Computed values

Pb$_{2}$ZnGe$_{2}$O$_{7}$ (P$\bar{4}$2$_{1}$m, No. 113), under 3 GPa; hybrid DFT (HSE06); calculated band gap: 3.44 eV
chalcopyrite silver aluminium sulfide, under 3 GPa; OFR2; calculated band gap: 2.20 eV [lab value: AgAlS2 (chalcopyrite, I-42d) at ambient pressure: band gap = 3.13 eV]
Ba$_{4}$AsO$_{6}$ (R$\bar{3}$c, No. 167); MS-PBEl; calculated band gap: 0.00 eV
Mg$_{2}$Pd$_{5}$Ag$_{3}$Au$_{2}$ (Cm, No. 8), under 7.5 GPa; HSEsol; calculated band gap: 0.00 eV
Zr$_{4}$CdC$_{2}$As (P$\bar{6}$m2, No. 187); DFT (LDA); calculated band gap: 0.00 eV
HgMg$_{2}$ZnTe$_{4}$ (Pmm2, No. 25); GLLB-SC; calculated band gap: 1.85 eV
Ti4InAs3 (P63/mmc), +3% biaxial strain in the (11-20) plane; DFT (r2SCAN); calculated band gap: 0.00 eV
cadmium selenide (R$\bar{3}$m, No. 166); PBEsol+D3; calculated band gap: 0.31 eV [lab value: CdSe (P63mc): band gap = 1.7 eV (bulk)]
Hg$_{3}$BeS$_{2}$Se$_{2}$ (Cmm2, No. 35); DFT (r2SCAN); calculated band gap: 0.44 eV
ordered GeSe$_{0.5}$Te$_{0.5}$ (Pmn2$_{1}$, No. 31); evGW0@PBEsol; calculated band gap: 0.65 eV
Ti$_{2}$MoRh (Fm$\bar{3}$m, No. 225), with the lattice vectors of Ti$_{2}$MoCo; LAK; calculated band gap: 0.00 eV
C$_{2}$H$_{8}$IN (C2/m, No. 12), under 4.5 GPa; r2SCAN+D3(BJ); calculated band gap: 5.11 eV
carbon ditelluride (Pbcn, No. 60), ε$_{biax}$ = +2.4% in the (001) plane; DFT (LDA); calculated band gap: 1.26 eV
Sr$_{3}$GeO$_{5}$ (P$\bar{4}$3m, No. 215); hybrid DFT (HSE06); calculated band gap: 3.86 eV
ordered Mg$_{0.5}$Zn$_{0.5}$Pd (Pm$\bar{3}$m, No. 221); MS0; calculated band gap: 0.00 eV
Li2HgSnS2Te2 (C2); DFT (r2SCAN); calculated band gap: 1.45 eV